{"formula": "Hf₃O₈Si", "sg": "I4̄2m", "xc": "r2SCAN", "formation energy [eV per atom]": -3.57}
{"formula": "Au₃GdO₆", "sg": "I4₁/a", "xc": "HSE06", "formation energy [eV per atom]": -0.90}
{"formula": "Ru2Si", "sg": "I4/mmm", "xc": "r2SCAN", "formation energy [eV per atom]": -0.37}
{"formula": "In₅Pb₂Te₂", "sg": "P4/nmm", "xc": "r2SCAN+rVV10", "formation energy [eV per atom]": -0.19}